Computed values

| crystal | system | functional | remark | integrated s spin density within the atom's PAW sphere [electrons] | p spin population ρ_p inside the atom's PAW sphere [electrons] | d-projected spin population within the atomic PAW sphere [electrons] |
|---|---|---|---|---|---|---|
| amorphous InGaZnO₄ generated with a cooling rate of 270 K/ps | In atom (neighbours O at 2.06, 2.15, 2.15, 2.15 and 2.23 Å; nearest metal Zn at 3.01 Å; 2.72 Å from the defect) at interstitial H (charge 0; as H on metal; nearest metals Zn at 1.8 Å, In at 2.1 Å, In at 2.7 Å, Ga at 3.2 Å and In at 3.5 Å) | HSE06 on r2SCAN geometries | a learned potential made the glass; the structure isn't a minimum in HSE06; this form is never the stable one in HSE06 | -0.003 | -0.004 | -0.001 |